Relaxed structures from a DFT study of a recoiling Sb atom in GaSb (F-43m); bonded to 4 Ga, 144-atom cell at 0 K, 33° from pointing at a bonded neighbour, on a line that passes 0.2 Å from the Sb atom 4.3 Å ahead

They can include metastable forms, forms that only their symmetry keeps from distorting, and reference structures, such as a clean host or a free molecule. Many lattices were held, and may come from another functional. Learned potentials proposed many of the starting structures, and made any amorphous part.

A supercell after a recoil (72 Ga and 72 Sb atoms), relaxed in r2SCAN:
144
Lattice="12.2667 -9.2 -9.2 12.2667 -9.2 9.2 -12.2667 -9.2 9.2" pbc="T T T"
Sb 10.829 -10.651 -7.662
Ga 12.366 -12.184 -6.126
Ga 9.282 -9.12 -6.138
Sb 10.82 -13.724 -4.607
Sb 16.947 -13.7 -4.619
Sb 7.75 -10.662 -4.61
Sb 13.912 -10.653 -4.601
Ga 6.217 -15.261 -3.075
Ga 12.362 -15.242 -3.069
Ga 18.482 -15.225 -3.075
Ga 9.291 -12.187 -3.074
Ga 6.218 -9.126 -3.08
Ga 15.501 -12.12 -3.028
Sb 16.956 -16.788 -1.555
Sb 13.919 -13.705 -1.55
Sb 4.673 -10.657 -1.555
Sb 4.684 -16.787 -1.537
Sb 10.819 -16.79 -1.547
Sb 7.752 -13.722 -1.547
Sb 10.829 -10.654 -1.546
Sb 7.746 -7.584 -1.55
Sb 4.694 -4.525 -1.535
Ga 0.098 -18.306 0.024
Ga 6.208 -18.333 0.004
Ga 12.326 -18.348 -0.016
Ga 18.481 -18.32 -0.007
Ga 3.138 -15.258 -0.004
Ga 9.262 -15.278 -0.014
Ga 15.434 -15.251 -0.019
Ga 0.068 -12.179 -0.019
Ga 6.194 -12.201 -0.029
Ga 12.383 -12.176 -0.023
Ga 3.151 -9.127 -0.007
Ga 9.293 -9.11 -0.033
Ga 0.093 -6.084 0.018
Ga 6.226 -6.056 0.006
Ga 3.183 -2.994 0.021
Sb 10.784 -19.855 1.545
Sb 16.966 -19.876 1.525
Sb 13.932 -16.855 1.48
Sb 7.731 -16.792 1.539
Sb 20.015 -16.788 1.526
Sb -1.444 -13.72 1.528
Sb 4.68 -13.728 1.52
Sb 10.821 -13.728 1.492
Sb 16.962 -13.719 1.516
Sb 1.616 -10.661 1.52
Sb 7.697 -10.609 1.47
Sb 13.925 -10.647 1.494
Sb -1.482 -7.612 1.506
Sb 4.672 -7.582 1.528
Sb 1.621 -4.519 1.531
Sb 4.695 -19.863 1.559
Sb 1.644 -16.791 1.565
Ga 12.392 -15.346 3.007
Ga 15.429 -12.184 3.04
Ga 9.204 -12.142 3
Ga 0.065 -9.139 3.043
Ga 6.286 -21.35 3.108
Ga 12.33 -21.394 3.057
Ga 18.492 -21.411 3.059
Ga 9.155 -18.405 3.109
Ga 15.435 -18.357 3.067
Ga 3.229 -18.279 3.135
Ga 0.09 -15.259 3.066
Ga 6.108 -15.341 3.087
Ga 18.481 -15.254 3.056
Ga -2.99 -12.194 3.054
Ga 3.145 -12.204 3.057
Ga 6.194 -9.111 3.07
Ga -2.977 -6.069 3.061
Ga 3.147 -6.053 3.073
Sb 10.789 -22.907 4.598
Sb 16.947 -22.932 4.593
Sb 13.869 -19.862 4.593
Sb 10.76 -16.851 4.597
Sb -1.449 -16.794 4.596
Sb 16.95 -16.794 4.588
Sb 1.641 -13.75 4.598
Sb 7.679 -13.756 4.589
Sb -4.52 -13.725 4.592
Sb 13.902 -13.734 4.594
Sb -1.45 -10.668 4.593
Sb 4.673 -10.664 4.598
Sb 10.813 -10.625 4.585
Sb -4.529 -7.603 4.584
Sb 1.593 -7.594 4.581
Sb 7.738 -7.578 4.592
Ga 10.728 -13.8 4.662
Sb 7.526 -19.706 4.762
Sb 4.877 -16.968 4.767
Ga 12.327 -24.442 6.127
Ga 15.407 -21.395 6.119
Ga 9.2 -21.321 6.063
Ga 0.108 -18.321 6.122
Ga 12.333 -18.345 6.149
Ga -2.982 -15.255 6.122
Ga 3.232 -15.325 6.069
Ga 15.431 -15.271 6.142
Ga -6.046 -12.187 6.127
Ga 0.099 -12.208 6.119
Ga -2.986 -9.128 6.12
Ga 3.136 -9.119 6.122
Ga 9.269 -9.1 6.138
Ga 6.187 -12.197 6.159
Ga 12.397 -12.135 6.191
Ga 9.088 -15.422 6.276
Sb 4.885 -19.699 7.5
Sb 7.436 -17.055 7.544
Sb 1.649 -16.794 7.645
Sb 10.819 -25.983 7.675
Sb 7.752 -22.895 7.662
Sb 13.874 -22.922 7.656
Sb 10.769 -19.855 7.66
Sb 13.88 -16.799 7.658
Sb 4.68 -13.761 7.679
Sb 10.79 -13.751 7.704
Sb -1.439 -13.732 7.656
Sb -4.513 -10.659 7.665
Sb 1.617 -10.672 7.66
Sb 7.749 -10.657 7.663
Sb 13.936 -10.621 7.712
Ga 6.158 -21.341 9.14
Ga 3.238 -18.359 9.114
Ga 9.192 -18.283 9.138
Ga 9.273 -24.442 9.193
Ga 0.105 -15.268 9.182
Ga 6.272 -15.314 9.167
Ga -2.978 -12.198 9.192
Ga 3.156 -12.202 9.193
Ga 9.27 -12.177 9.219
Sb 7.747 -19.873 10.711
Sb -1.448 -16.79 10.716
Sb 4.675 -16.785 10.719
Sb -4.51 -13.718 10.731
Sb 1.614 -13.725 10.73
Sb 7.754 -13.742 10.726
Ga 0.11 -18.317 12.224
Ga 6.211 -18.335 12.234
Ga -2.981 -15.255 12.258
Ga 3.144 -15.265 12.261
Sb 4.682 -19.856 13.794
Sb 1.597 -16.786 13.796
Ga 3.157 -18.306 15.319
